| Formula | Case | Method | Remark | Smallest bonded W–W distance [Å] | Longest W–W bond length [Å] | Surface–adsorbate W–C bond length [Å] |
|---|---|---|---|---|---|---|
| bare W(110) | surface W atom (bonded to 10 W, and to C of the adsorbate; level with the adsorbate-free surface's top heavy atom) beside reacted SiMe2(NMe2)2 (split into C5H15N2Si (on W) and CH3 (on W)), coverage 0.88 per nm² | r2SCAN+rVV10 | other products may be lower | 2.67 | 3.17 | 2.27 |